DFT results

Compound & System & Functional & Remark & Initial-state Si 2p binding-energy shift (relative to the mean line inside the Si0.75Ge0.25) [eV] \\
\hline
HfO2/SiO2 on strained Si0.75Ge0.25(001) with the in-plane lattice constant of Si & model's only Si atom bonded to two Ge, one H and one Si in the Si0.75Ge0.25 in a stack & PBEsol on HSE06 geometries & atoms' shifts narrowly missed their lab check; one small model of the interface; the alloy is an ordered stand-in; the frozen core made Si's shifts 12% too large in test molecules & -0.21 \\